First-principles data

We ran AM05 on monoclinic MgAgZn₄Al₆ in C2/m (remark: doubtful: it includes the strain energy of another functional's geometry) and found that its excess enthalpy over a mechanical mixture of Cmmm MgZn₂Al₃ and Cmmm AgZn₂Al₃ is 0.500 meV/atom.